Crystal	Space group	Theory	Remark	Enthalpy of formation [eV/atom]
Ti6ScInN2	P4/mmm	r2SCAN	-	-0.88
AgAuBi8 intermetallic	No. 21	BEEF-vdW	-	0.07
lithium aluminum sulfide LiAlS2	No. 160	vdW-DF-C09	doubtful: it includes the strain energy of another functional's geometry	-1.38
NbSiSe	P4/nmm	SOGGA	doubtful: it includes the strain energy of another functional's geometry	-0.77